Relaxed structures from a DFT study of a Ga vacancy near the interface of Al2O3 on Ga-terminated GaAs(001)

They can include metastable forms and reference structures, such as a clean host or a free molecule. Learned potentials proposed many of the starting structures, and made any amorphous part.

A periodic cell (Al56As48Ga55H2O95, charge -3), relaxed in r2SCAN:
256
Lattice="11.3358 0 0 0 11.3358 0 -0.0466 0.1965 31.2178" pbc="T T T"
O 1.664 4.032 0.235
Ga 8.644 8.692 0.176
Ga 2.547 8.814 0.229
Ga 8.125 2.746 0.276
Ga 5.762 5.524 0.331
Ga 0.118 11.254 0.322
Ga 5.224 0.471 0.481
Ga 2.836 2.894 0.971
As 9.799 4.284 1.385
As 1.245 7.143 1.472
As 7.053 7.263 1.503
As 4.085 10.045 1.7
As 9.885 10.055 1.743
As 1.331 1.32 1.929
As 6.933 1.446 1.874
As 4.34 4.435 1.945
Ga 8.458 5.737 2.933
Ga 11.215 2.961 3.003
Ga 5.605 8.61 3.019
Ga 2.686 5.843 3.052
Ga 11.293 8.53 3.06
Ga 8.441 0.045 3.204
Ga 5.686 2.967 3.33
Ga 2.784 11.338 3.311
As 9.844 1.558 4.512
As 1.328 4.345 4.454
As 9.856 7.119 4.451
As 4.166 7.223 4.468
As 7.003 9.957 4.539
As 4.207 1.503 4.616
As 7.132 4.425 4.567
As 1.326 9.911 4.591
Ga 11.27 0.095 5.929
Ga 5.605 5.803 5.913
Ga 11.282 5.75 5.927
Ga 8.46 8.539 5.928
Ga 5.638 0.082 6.005
Ga 2.751 2.947 5.954
Ga 8.483 2.955 5.995
Ga 2.797 8.574 6
As 1.361 1.494 7.349
As 4.211 4.363 7.327
As 9.871 9.994 7.328
As 7.06 1.524 7.377
As 9.903 4.35 7.386
As 1.371 7.151 7.369
As 7.031 7.169 7.361
As 4.212 10.005 7.388
Ga 2.794 0.091 8.81
Ga 8.49 0.09 8.784
Ga 5.619 2.943 8.795
Ga 11.301 2.909 8.802
Ga 2.815 5.761 8.794
Ga 8.463 5.758 8.803
Ga 5.646 8.602 8.811
Ga 11.31 8.608 8.8
As 4.222 1.507 10.196
As 9.906 1.481 10.21
As 1.406 4.322 10.157
As 7.056 4.339 10.212
As 4.219 7.198 10.202
As 9.879 7.191 10.19
As 1.395 10.014 10.233
As 7.081 10.023 10.182
Ga 5.673 0.091 11.628
Ga 2.772 2.902 11.623
Ga 8.471 2.883 11.645
Ga 0.006 5.758 11.573
Ga 5.656 5.802 11.634
Ga 8.502 8.643 11.65
Ga 0.001 0.108 11.708
Ga 2.829 8.604 11.701
As 4.205 4.349 12.942
As 9.966 4.303 12.949
As 1.377 7.143 13.025
As 7.052 7.263 13.037
As 7.09 1.449 13.071
As 1.413 1.539 13.109
As 9.94 9.991 13.089
As 4.274 10.06 13.064
Ga 8.562 5.773 14.26
Ga 5.595 2.937 14.353
Ga 2.824 5.727 14.43
Ga 8.616 0.111 14.588
Ga 11.243 2.904 14.577
Ga 5.626 8.649 14.588
Ga 0.13 8.661 14.556
Ga 2.832 11.419 14.563
As 7.072 4.432 15.554
As 9.938 7.061 15.803
As 4.228 1.666 15.895
As 1.421 4.371 15.925
As 4.1 7.202 15.856
As 7.191 9.974 16.049
As 1.397 10.134 15.964
As 10.076 1.373 16.061
Ga 8.362 2.854 16.815
Ga 5.728 5.833 16.994
Ga 5.901 0.423 17.153
Ga 8.332 8.042 17.328
Ga 0.246 6.008 17.363
Ga 2.569 2.831 17.508
Ga 2.703 8.638 17.522
O 7.032 1.812 17.839
O 6.831 7.102 17.936
O 0.963 7.695 17.945
H 5.128 4.819 18.024
O 1.756 1.366 18.08
O 8.756 3.688 18.43
O 4.507 8.302 18.586
O 4.94 11.205 18.644
O -0.026 10.475 18.778
O 11.305 5.056 18.941
O 9.511 8.062 18.874
Al 11.214 8.785 18.868
O 2.937 3.995 18.951
O 2.581 9.937 18.99
Al 1.469 11.337 19.076
Al 7.59 2.474 19.423
Al 5.931 7.575 19.49
Al 10.076 3.832 19.671
Al 4.217 9.702 19.662
Al 5.277 0.798 20.059
O 6.421 3.787 20.06
Al 4.427 4.055 20.062
Al 1.43 4.666 20.127
O 6.979 0.758 20.299
O 9.115 2.318 20.322
O 0.362 3.092 20.345
O 4.99 6.037 20.264
O 1.914 6.554 20.298
O 7.428 6.922 20.418
O 6.148 9.292 20.435
Al 8.953 7.76 20.585
O 4.394 2.219 20.663
O 0.006 8.557 20.671
O 1.954 0.743 20.806
Al 7.261 5.204 20.805
O 9.058 4.853 20.89
Al 3.508 6.728 20.988
O 3.857 8.471 21.089
O 8.818 9.456 21.118
O 4.384 10.995 21.141
O 10.934 0.189 21.213
Al 7.354 10.522 21.208
O 3.087 4.586 21.261
Al 0.618 7.023 21.413
Al 9.594 1.237 21.514
Al 0.75 1.833 21.518
Al 10.512 9.885 21.565
Al 3.389 1.13 21.715
O 0.315 5.264 21.673
O 9.845 7.108 22.089
Al 5.002 9.299 22.192
O 8.448 0.298 22.319
Al 9.992 5.243 22.395
O 6.697 5.201 22.515
O 10.663 2.057 22.701
O 2.055 2.588 22.73
O 3.564 6.6 22.851
O 6.445 10.306 22.868
Al 2.891 4.262 22.953
O 1.044 7.653 23.034
O 6.007 7.871 23.024
O 6.601 2.12 23.283
Al 5.329 6.195 23.265
O 3.92 0.816 23.415
O 8.925 3.916 23.428
O 10.689 9.612 23.354
Al 7.145 3.807 23.512
O 4.537 4.321 23.584
O 3.676 9.396 23.57
Al 7.568 0.338 23.812
Al 10.629 7.619 23.787
Al 2.65 7.879 23.753
Al 9.736 2.506 24.092
O 10.619 5.82 24.052
Al 7.08 8.862 24.075
O 1.392 0.629 24.243
Al 5.242 1.615 24.238
Al 3.01 10.868 24.409
Al 1.404 2.497 24.522
O 1.967 4.347 24.503
Al 0.312 10.605 24.48
O 8.164 10.193 24.642
O 8.695 7.798 24.712
O 8.666 1.402 24.904
O 5.217 6.257 25.038
O 1.717 9.668 25.033
O 11.072 3.058 25.074
O 6.317 0.501 25.226
O 6.709 4.186 25.174
Al 4.899 4.43 25.349
Al 10.796 4.793 25.415
O 2.297 7.14 25.444
O 4.587 2.624 25.499
Al 9.422 9.354 25.506
O 10.968 8.142 25.582
O 6.029 8.935 25.613
O 10.545 10.754 25.836
Al 2.183 5.406 25.941
O 3.897 11.357 25.917
Al 1.297 8.413 26.205
O 1.942 2.251 26.326
Al 5.774 7.305 26.299
Al 5.56 10.503 26.343
Al 7.699 1.151 26.443
O 9.317 5.106 26.359
Al 8.89 7.08 26.498
Al 3.611 1.692 26.565
O 3.687 4.843 26.636
Al 7.51 4.555 26.703
O 0.585 5.216 26.73
O 7.26 6.483 26.808
O 7.847 2.779 27.087
O 8.822 8.895 27.118
O 4.553 7.206 27.574
Al 10.468 11.065 27.557
O 6.599 11.476 27.624
Al 0.796 2.283 27.725
O 9.001 0.662 27.827
O 6.005 4.511 27.846
O 2.025 8.976 27.752
O 4.765 9.82 27.838
O 0.63 0.54 28.019
O 10.617 3.149 28.013
O 9.876 6.892 28.003
Al 10.342 5.154 28.11
O 4.286 1.662 28.18
Al 4.473 5.512 28.251
Al 3.69 8.516 28.378
Al 8.959 2.652 28.457
O 10.95 9.688 28.531
Al 4.8 11.311 28.741
O 8.605 4.503 28.813
Al 9.608 8.525 28.765
Al 1.369 10.336 28.902
O 1.805 2.818 29.077
O 3.057 5.309 29.186
Al 7.647 11.441 29.221
Al 6.925 4.873 29.315
O 2.973 11.275 29.271
Al 3.084 1.704 29.501
O 0.082 5.349 29.569
O 5.685 6.078 29.742
O 8.374 9.829 29.73
Al 1.677 4.539 29.78
O 8.239 1.834 29.901
O 3.474 8.452 30.061
O 5.958 11.444 30.078
H 10.764 0.972 30.415
O 9.755 7.713 30.476
O 1.143 10.132 30.698
O 6.854 4.22 30.944
O 3.895 1.962 31.025
Ga 10.839 6.248 31.137

A periodic cell (Al56As48Ga55H2O95, charge -2, net moment 1 μB), relaxed in r2SCAN:
256
Lattice="11.3358 0 0 0 11.3358 0 -0.0466 0.1965 31.2178" pbc="T T T"
O 1.69 4.054 0.238
Ga 8.663 8.702 0.172
Ga 2.568 8.827 0.233
Ga 8.146 2.757 0.273
Ga 5.781 5.535 0.325
Ga 0.135 11.266 0.318
Ga 5.247 0.484 0.484
Ga 2.856 2.909 0.973
As 9.814 4.301 1.386
As 1.259 7.16 1.474
As 7.066 7.28 1.498
As 4.099 10.065 1.705
As 9.898 10.071 1.741
As 1.343 1.339 1.925
As 6.95 1.467 1.877
As 4.358 4.456 1.944
Ga 8.471 5.758 2.928
Ga 11.231 2.982 2.998
Ga 2.702 5.863 3.047
Ga 5.619 8.63 3.014
Ga 11.306 8.551 3.058
Ga 8.456 0.065 3.201
Ga 2.796 0.026 3.31
Ga 5.702 2.99 3.329
As 9.857 1.583 4.51
As 1.341 4.369 4.453
As 9.865 7.144 4.451
As 4.176 7.248 4.467
As 7.014 9.981 4.537
As 4.218 1.53 4.616
As 7.144 4.451 4.568
As 1.335 9.938 4.592
Ga 11.278 0.124 5.926
Ga 2.762 2.976 5.949
Ga 5.614 5.831 5.908
Ga 11.293 5.776 5.92
Ga 8.469 8.565 5.923
Ga 5.65 0.109 5.997
Ga 8.495 2.981 5.988
Ga 2.807 8.602 5.994
As 4.217 4.396 7.328
As 9.876 10.025 7.329
As 1.368 1.529 7.351
As 7.068 1.554 7.375
As 9.91 4.38 7.385
As 1.377 7.182 7.366
As 7.037 7.201 7.362
As 4.219 10.037 7.386
Ga 2.802 0.128 8.799
Ga 8.495 0.122 8.779
Ga 11.309 2.945 8.798
Ga 5.628 2.977 8.784
Ga 2.82 5.797 8.788
Ga 8.467 5.788 8.793
Ga 5.65 8.636 8.804
Ga 11.314 8.639 8.788
As 4.226 1.548 10.191
As 9.912 1.514 10.208
As 1.408 4.367 10.163
As 7.06 4.373 10.211
As 4.222 7.234 10.206
As 9.881 7.225 10.184
As 1.402 10.046 10.225
As 7.078 10.06 10.185
Ga 5.672 0.138 11.62
Ga 8.476 2.918 11.633
Ga 2.788 2.953 11.61
Ga 0 5.8 11.57
Ga 5.658 5.837 11.625
Ga 8.494 8.667 11.632
Ga 0.011 0.137 11.687
Ga 2.83 8.645 11.691
As 9.963 4.342 12.947
As 4.207 4.398 12.951
As 1.374 7.191 13.034
As 7.047 7.299 13.038
As 7.087 1.495 13.068
As 1.406 1.593 13.088
As 9.923 10.037 13.069
As 4.269 10.106 13.07
Ga 8.554 5.803 14.256
Ga 5.606 2.985 14.354
Ga 2.809 5.76 14.433
Ga 2.865 0.214 14.527
Ga 0.034 8.662 14.526
Ga 8.603 0.147 14.57
Ga 11.246 2.948 14.56
Ga 5.641 8.703 14.58
As 7.092 4.454 15.573
As 9.934 7.067 15.822
As 4.104 7.249 15.837
As 4.259 1.713 15.917
As 1.436 4.377 15.928
As 1.591 9.987 15.867
As 10.107 1.377 16.022
As 7.205 10.001 16.05
Ga 8.393 2.854 16.824
Ga 5.738 5.868 16.999
Ga 5.919 0.436 17.168
Ga 8.335 8.071 17.338
Ga 0.265 5.999 17.36
Ga 2.584 2.841 17.526
Ga 2.771 8.541 17.675
O 7.063 1.819 17.836
O 6.83 7.138 17.941
O 1.003 7.68 17.945
H 5.1 4.873 18.016
O 1.793 1.344 18.05
O 8.786 3.692 18.426
O 4.5 8.286 18.619
O 0.062 10.443 18.575
O 4.955 11.222 18.654
Al 11.234 8.778 18.849
O -0.014 5.074 18.944
O 9.53 8.066 18.869
O 2.953 4.004 18.96
O 2.619 9.93 19.017
Al 1.497 11.328 19.067
Al 7.605 2.482 19.43
Al 5.948 7.572 19.52
Al 10.093 3.849 19.676
Al 4.265 9.716 19.703
O 6.436 3.797 20.049
Al 5.29 0.816 20.076
Al 4.441 4.065 20.081
Al 1.443 4.691 20.142
O 6.996 0.768 20.297
O 9.121 2.352 20.343
O 0.379 3.106 20.337
O 5.005 6.039 20.279
O 1.934 6.583 20.303
O 7.444 6.921 20.419
O 6.16 9.299 20.403
Al 8.971 7.752 20.582
O 0.034 8.597 20.648
O 4.404 2.235 20.676
O 1.965 0.742 20.804
Al 7.282 5.204 20.812
O 9.083 4.883 20.88
Al 3.524 6.728 21.018
O 10.914 0.156 21.069
O 3.893 8.472 21.111
O 8.82 9.439 21.12
Al 7.365 10.518 21.206
O 4.402 11.008 21.151
O 3.099 4.61 21.268
Al 0.625 7.051 21.413
Al 9.613 1.214 21.476
Al 0.777 1.851 21.502
Al 10.508 9.886 21.576
Al 3.395 1.143 21.734
O 0.342 5.277 21.664
O 9.898 7.122 22.071
Al 5.016 9.293 22.238
O 8.477 0.283 22.306
Al 10.021 5.248 22.391
O 6.731 5.197 22.52
O 10.703 1.974 22.685
O 2.09 2.586 22.718
O 3.586 6.603 22.872
O 6.466 10.302 22.861
Al 2.923 4.269 22.962
O 1.064 7.666 23.035
O 6.036 7.866 23.028
O 6.631 2.115 23.278
Al 5.357 6.188 23.279
O 10.721 9.637 23.35
O 3.947 0.816 23.423
O 8.972 3.892 23.393
Al 7.188 3.798 23.511
O 4.57 4.33 23.584
O 3.702 9.395 23.591
Al 7.6 0.337 23.808
Al 10.655 7.622 23.799
Al 2.666 7.883 23.774
O 10.64 5.82 24.044
Al 9.777 2.481 24.066
Al 7.116 8.855 24.081
Al 5.275 1.61 24.244
O 1.431 0.631 24.252
Al 3.039 10.872 24.428
Al 1.444 2.495 24.53
O 1.997 4.343 24.502
Al 0.344 10.611 24.492
O 8.197 10.189 24.629
O 8.73 7.799 24.703
O 8.698 1.4 24.894
O 11.105 3.056 25.043
O 5.251 6.256 25.048
O 1.745 9.667 25.043
O 6.353 0.496 25.224
O 6.749 4.187 25.168
Al 4.937 4.43 25.356
Al 10.82 4.787 25.408
O 4.621 2.626 25.498
O 2.313 7.138 25.453
Al 9.449 9.36 25.512
O 10.995 8.15 25.581
O 6.063 8.936 25.615
O 10.571 10.76 25.84
Al 2.209 5.402 25.947
O 3.931 11.365 25.927
Al 1.321 8.416 26.221
O 1.973 2.257 26.331
Al 5.804 7.309 26.308
Al 7.732 1.152 26.441
O 9.344 5.109 26.35
Al 5.594 10.504 26.353
Al 8.92 7.081 26.499
Al 3.645 1.702 26.574
O 3.714 4.84 26.633
Al 7.542 4.556 26.704
O 0.608 5.208 26.723
O 7.291 6.486 26.81
O 7.875 2.78 27.08
O 8.844 8.894 27.115
O 4.576 7.211 27.573
Al 10.497 11.073 27.562
O 6.63 11.48 27.624
Al 0.825 2.288 27.733
O 9.03 0.67 27.827
O 6.027 4.514 27.835
O 2.054 8.98 27.762
O 4.794 9.822 27.846
O 0.66 0.545 28.022
O 10.642 3.152 28.007
O 9.909 6.896 27.999
Al 10.368 5.156 28.107
O 4.315 1.669 28.188
Al 4.493 5.516 28.248
Al 3.719 8.518 28.388
Al 8.984 2.654 28.453
O 10.977 9.691 28.527
Al 4.821 11.314 28.749
O 8.624 4.508 28.798
Al 9.633 8.529 28.764
Al 1.397 10.342 28.906
O 1.831 2.827 29.085
O 3.067 5.328 29.17
Al 7.671 11.449 29.223
Al 6.945 4.877 29.307
O 3 11.282 29.277
Al 3.11 1.712 29.508
O 0.1 5.352 29.569
O 5.7 6.078 29.734
O 8.398 9.836 29.726
Al 1.699 4.551 29.781
O 8.263 1.843 29.901
O 3.503 8.463 30.071
O 5.983 11.452 30.083
H 10.78 0.978 30.408
O 9.774 7.721 30.474
O 1.164 10.143 30.701
O 6.879 4.234 30.94
O 3.917 1.975 31.032
Ga 10.858 6.256 31.135

A periodic cell (Al56As48Ga55H2O95, charge -2, net moment 1 μB), relaxed in r2SCAN:
256
Lattice="11.3358 0 0 0 11.3358 0 -0.0466 0.1965 31.2178" pbc="T T T"
Ga 8.662 8.701 0.163
Ga 2.567 8.825 0.229
Ga 8.155 2.747 0.264
O 1.708 4.071 0.252
Ga 5.79 5.514 0.324
Ga 0.13 11.262 0.318
Ga 5.259 0.473 0.487
Ga 2.855 2.904 0.986
As 9.811 4.294 1.386
As 1.256 7.157 1.474
As 7.062 7.271 1.493
As 4.097 10.056 1.705
As 9.893 10.064 1.741
As 1.334 1.333 1.926
As 6.956 1.462 1.876
As 4.361 4.448 1.951
Ga 8.459 5.744 2.93
Ga 11.217 2.969 3.005
Ga 2.692 5.85 3.049
Ga 5.608 8.611 3.016
Ga 11.294 8.539 3.062
Ga 8.446 0.05 3.205
Ga 5.695 2.973 3.336
Ga 2.784 11.347 3.309
As 9.841 1.568 4.518
As 1.326 4.356 4.457
As 9.849 7.13 4.454
As 4.161 7.233 4.473
As 6.998 9.965 4.54
As 4.202 1.513 4.62
As 7.131 4.437 4.577
As 1.32 9.926 4.596
Ga 11.255 0.104 5.936
Ga 5.591 5.809 5.918
Ga 11.269 5.755 5.926
Ga 8.444 8.544 5.93
Ga 5.625 0.086 6.004
Ga 2.738 2.954 5.957
Ga 8.472 2.96 5.998
Ga 2.784 8.581 6.001
As 4.188 4.374 7.338
As 9.847 10.004 7.337
As 1.339 1.509 7.364
As 7.04 1.532 7.383
As 9.884 4.36 7.395
As 1.349 7.161 7.373
As 7.008 7.181 7.373
As 4.192 10.014 7.396
Ga 2.767 0.098 8.812
Ga 8.457 0.093 8.791
Ga 5.591 2.947 8.794
Ga 11.271 2.919 8.815
Ga 2.782 5.769 8.799
Ga 8.432 5.761 8.805
Ga 5.614 8.609 8.821
Ga 11.278 8.611 8.798
As 4.185 1.519 10.204
As 9.867 1.486 10.224
As 1.367 4.342 10.18
As 7.018 4.344 10.221
As 4.178 7.206 10.22
As 9.841 7.201 10.197
As 1.362 10.015 10.237
As 7.038 10.036 10.204
Ga 5.619 0.105 11.643
Ga 2.739 2.916 11.626
Ga 5.609 5.802 11.637
Ga 11.288 5.773 11.589
Ga 11.299 0.101 11.698
Ga 8.417 2.882 11.652
Ga 2.778 8.608 11.712
Ga 8.451 8.636 11.651
As 9.907 4.308 12.955
As 4.154 4.362 12.965
As 6.99 7.269 13.047
As 7.019 1.466 13.1
As 1.354 1.553 13.102
As 1.322 7.157 13.065
As 9.879 10.007 13.091
As 4.212 10.069 13.092
Ga 8.484 5.761 14.256
Ga 5.522 2.95 14.396
Ga 2.763 5.716 14.459
Ga 8.545 0.113 14.585
Ga 2.802 0.171 14.555
Ga 11.181 2.907 14.564
Ga -0.017 8.632 14.562
Ga 5.57 8.651 14.601
As 7.018 4.429 15.593
As 9.858 7.029 15.819
As 1.382 4.303 15.938
As 4.021 7.224 15.87
As 1.508 9.983 15.933
As 10.039 1.351 16.039
As 4.162 1.674 15.97
As 7.14 9.968 16.055
Ga 8.322 2.828 16.833
Ga 5.647 5.835 17.016
Ga 5.853 0.4 17.178
Ga 0.206 5.945 17.316
Ga 8.247 8.03 17.333
Ga 2.442 2.749 17.617
Ga 2.655 8.569 17.727
O 6.999 1.79 17.86
O 6.72 7.136 17.941
O 0.942 7.608 17.928
H 5.042 4.81 18.037
O 1.592 1.331 18.259
O -0.027 10.311 18.345
O 8.729 3.673 18.431
O 4.38 8.313 18.648
O 4.868 11.181 18.657
Al 11.131 8.686 18.786
O 11.273 5.064 18.926
O 9.441 7.99 18.857
O 2.874 3.982 18.988
O 2.441 9.936 19.153
Al 1.192 11.275 19.215
Al 7.571 2.458 19.45
Al 5.87 7.585 19.525
Al 10.045 3.861 19.671
Al 4.12 9.717 19.747
Al 5.252 0.786 20.053
O 6.398 3.776 20.07
Al 4.4 4.046 20.075
Al 1.411 4.729 20.112
O 6.956 0.744 20.295
O 4.974 6.04 20.262
O 1.922 6.585 20.285
O 9.108 2.353 20.354
O 0.351 3.164 20.374
O 7.373 6.909 20.409
O 6.096 9.285 20.434
Al 8.917 7.689 20.58
O 11.302 8.542 20.59
O 4.359 2.204 20.653
O 10.834 11.301 20.727
Al 7.238 5.199 20.801
O 9.057 4.922 20.855
O 1.859 0.774 21.022
Al 3.501 6.69 21.034
O 8.749 9.364 21.126
O 3.846 8.441 21.163
Al 7.35 10.499 21.192
O 4.356 10.991 21.155
Al 9.707 1.12 21.339
O 3.108 4.64 21.284
Al 0.621 7.066 21.397
Al 10.439 9.818 21.535
Al 0.894 2.103 21.626
Al 3.406 1.102 21.746
O 0.324 5.308 21.656
O 9.857 7.127 22.091
O 8.536 0.26 22.242
Al 5.029 9.275 22.227
Al 10.004 5.268 22.38
O 6.752 5.198 22.527
O 10.76 1.805 22.629
O 2.098 2.748 22.819
O 6.474 10.314 22.849
O 3.554 6.56 22.913
Al 2.946 4.435 23.018
O 1.059 7.684 23.018
O 6.035 7.865 23.037
O 6.662 2.116 23.258
O 9.024 3.856 23.322
Al 5.379 6.181 23.306
O 10.742 9.686 23.302
O 3.967 0.85 23.429
Al 7.236 3.793 23.499
O 4.601 4.358 23.616
O 3.728 9.412 23.601
Al 7.639 0.348 23.753
Al 10.646 7.621 23.793
Al 2.659 7.918 23.775
Al 9.836 2.442 23.985
O 10.639 5.824 24.037
Al 7.131 8.866 24.072
Al 5.309 1.631 24.243
O 1.48 0.687 24.296
Al 0.362 10.67 24.443
Al 3.06 10.899 24.435
Al 1.509 2.564 24.586
O 2.011 4.439 24.565
O 8.225 10.202 24.594
O 8.747 7.813 24.693
O 8.739 1.405 24.848
O 11.136 3.069 24.976
O 1.745 9.689 24.998
O 5.289 6.273 25.072
O 6.391 0.508 25.205
O 6.8 4.201 25.153
Al 4.982 4.449 25.387
Al 10.861 4.793 25.394
O 4.663 2.642 25.511
O 2.324 7.184 25.469
Al 9.47 9.381 25.495
O 11.002 8.166 25.564
O 6.097 8.955 25.617
O 10.601 10.775 25.816
O 3.96 11.388 25.931
Al 2.235 5.461 26.006
Al 1.322 8.465 26.207
O 9.381 5.122 26.338
Al 5.842 7.331 26.325
Al 5.625 10.525 26.348
Al 7.769 1.16 26.407
O 2.013 2.307 26.368
Al 8.955 7.098 26.488
Al 3.682 1.724 26.588
Al 7.588 4.569 26.698
O 3.745 4.866 26.652
O 0.616 5.227 26.744
O 7.33 6.504 26.816
O 7.908 2.785 27.055
O 8.87 8.916 27.101
Al 10.525 11.084 27.541
O 4.605 7.231 27.582
O 6.656 11.498 27.611
O 2.072 9.018 27.742
O 9.058 0.678 27.804
Al 0.853 2.3 27.758
O 6.052 4.528 27.812
O 4.817 9.839 27.84
O 0.685 0.556 28.016
O 10.667 3.158 27.996
O 9.937 6.915 27.992
Al 10.403 5.175 28.09
O 4.34 1.686 28.205
Al 4.513 5.534 28.258
Al 9.007 2.659 28.435
Al 3.732 8.541 28.376
O 10.997 9.704 28.515
Al 4.839 11.325 28.749
O 8.64 4.515 28.774
Al 9.65 8.546 28.756
Al 1.415 10.357 28.906
O 1.848 2.833 29.115
O 3.069 5.35 29.161
Al 7.689 11.457 29.208
Al 6.962 4.874 29.293
O 3.019 11.292 29.279
Al 3.131 1.719 29.523
O 0.109 5.354 29.575
O 5.707 6.063 29.732
O 8.413 9.842 29.714
Al 1.713 4.566 29.795
O 8.281 1.847 29.882
O 3.494 8.474 30.056
O 6.002 11.456 30.08
H 10.776 0.972 30.405
O 9.779 7.726 30.467
O 1.171 10.151 30.698
O 6.891 4.224 30.924
O 3.929 1.972 31.051
Ga 10.857 6.259 31.135
